DFT results

| formula | symmetry | theory | Ni–P nearest-neighbor distance [Å] | Y–Ni nearest-neighbor distance [Å] | Y–P nearest-neighbor distance [Å] |
|---|---|---|---|---|---|
| Y$_2$NiP | Amm2, No. 38 | r2SCAN meta-GGA | 2.47 | 2.88 | 2.88 |